Simulation summary

Formula	Functional	Remark	Shortest interfacial Hf–N bond, adsorbate Hf to surface N [angstrom]	Shortest bond between an Hf atom of the adsorbate and an Hf atom of the surface [angstrom]	Shortest interfacial N–Hf bond, adsorbate N to surface Hf [angstrom]	Shortest interfacial C–Hf bond, adsorbate C to surface Hf [angstrom]	Longest Hf–N bond in the adsorbed species [angstrom]	Longest C–N bond in the adsorbed species [angstrom]
Hf(HN(CH3)2)(N(CH3)2)2Cp(NH) adsorbed on Hf/N-terminated HfN(100)	rev-vdW-DF2	some starts fell apart, so it may be short-lived	2.19	3.13	2.10	2.66	2.61	1.48